Calculated properties

Crystal	Space group	Case	Theory	Remark	Result
cesium platinide	Fm3̄m	-	r2SCAN meta-GGA	-	computed smallest direct gap 1.716 eV
Sc₂AlN₃	P3̄m1	-1% biaxial strain in the (0001) plane	MACE-MPA-0 (machine-learned potential)	-	volume 10 Å³ per atom
NbRuIrMo	Pmmm	on the lattice of NbRuIrCo	DFT (PBEsol)	-	computed band gap 0.0 eV
hexagonal tungsten disilicide	-	+1.6% uniaxial strain along [11-20], other dimensions held	SCAN	-	energy relative to the unstrained cell 4.582 meV/atom; uniaxial stress, positive in tension 7.006 GPa
GdSiO	C2/m	+1% uniaxial strain along [11-20]	r²SCANh	-	largest spin moment on one atom 6.938 μB; energy relative to the unstrained cell 0.943 meV/atom; uniaxial stress, positive in tension 1.697 GPa
InAl₃Bi₄	P3m1	-	DFT (PBEsol)	-	lowest optical phonon at the zone centre (negative if imaginary) 25.17 cm⁻¹
CrB-type YGe	Cmcm	-3.6% uniaxial strain along [100], other dimensions held	HSE06 hybrid DFT	-	lowest optical phonon at the zone centre (negative if imaginary) 116.0 cm⁻¹
SrCu₂SiSe₂Te₂	C2	-	PET-MAD-S 1.6 (machine-learned potential)	-	bulk modulus 33 GPa
InGa5Sb6	P-4m2	-	HSEsol	-	computed smallest direct gap 0.520 eV
TiVTaS₆	P3m1	-	r²SCAN+D3(BJ)	-	elastic constant C13 13.19 GPa; elastic constant C33 49.04 GPa; elastic constant C44 16.28 GPa; largest spin moment on one atom 1.197 μB; Poisson's ratio (Hill average) 0.230
Pd₅PtAg₂	P2/m	-	r2SCAN meta-GGA	-	mean distance from Pt to its 12 nearest neighbours 2.782 Å; mean distance from Pd to its 12 nearest neighbours 2.793 Å
ZrRu₄Zn₂Ge	P4/mmm	-	DFT (PBEsol)	-	volume 14 Å³ per atom
Ag₂CaCl₄	C2/m	-	DFT (PBEsol)	without LO-TO splitting	highest zone-center phonon frequency 242 cm⁻¹
Li₂AlIrO₄	P2/m	+1% biaxial strain in the (100) plane	r²SCAN+SOC	-	volume 9 Å³ per atom
LiLaSe₂	P3̄m1	-	PET-OMAD-S (machine-learned potential)	-	bulk modulus 30 GPa
GeSb₂Se₄	R3̄m	-	rVV10	-	elastic constant C44 27.39 GPa; Poisson's ratio (Hill average) 0.243
Sr₂ZnS₂F₂	P4̄m2	-	GW (G₀W₀@r²SCAN)	-	computed band gap 4.5 eV
Li₆NO₅I	F4̄3m	-	DFT (PBEsol)	-	formation energy -1.4 eV per atom
AlScIn₂N₄	C2/m	-	PET-OMat-S+D3(BJ) (machine-learned potential)	-	formation energy -0.7 eV per atom
Fe₂Pd₃Zn	P4/mmm	-	DFT (PBEsol)	-	formation energy -0.2 eV per atom
Rb₄RuO₄	C2/m	-	DFT (PBEsol)	-	shear modulus (Hill average) 14.58 GPa; Young's modulus (Hill average) 37.44 GPa; largest spin moment on one atom 1.028 μB; Poisson's ratio (Hill average) 0.284; longitudinal speed of sound in a polycrystal 3.283 km/s; transverse speed of sound in a polycrystal 1.803 km/s
CaCuZn₂	R3m	-	HSE06 hybrid DFT	-	lowest optical phonon at the zone centre (negative if imaginary) 69.80 cm⁻¹
Ru₇Al	Fm3̄m	-	optB88-vdW	-	volume 14 Å³ per atom
AlGe₂Sb	I4̄2d	-	HISS	-	computed band gap 1.1 eV